{"formula": "gas-phase DEA pathway from Co(CO)(NO)(PF3) to the fragment anion PF3⁻ and its neutral counterpart Co(CO)(NO)", "xc": "B2GP-PLYP-D3(BJ)//ωB97X-D3(BJ)", "remark": "not checked against measurements", "thermodynamic threshold (T = 0 K) [eV]": 1.67}